We ran rev-vdW-DF2 on an ordered monolayer of the sulfonic acid C10H5F17O3S (R-SO3H → RSO3* + ½ H2, R = 1H,1H,2H,2H-perfluorodecyl) on bare Co(0001) (3.81 molecules per nm², 2 per cell) (remark: not checked against measurements; uncertain by about 0.2 μB) and found that its spin moment change Δm$_s$ of the FM slab on coating is -0.1 μB per molecule.